{"compound": "Mg_Co at the Σ11 (113)[11̄0] symmetric tilt grain boundary in CaF2-type CoSi₂", "system": "solute on the roomiest Co site, 0.94 nm² of boundary per solute atom", "method": "r2SCAN meta-GGA", "remark": "not checked against measurements", "energy of the segregated solute minus that of the solute on a substitutional site in bulk CoSi₂ [eV]": -1.57}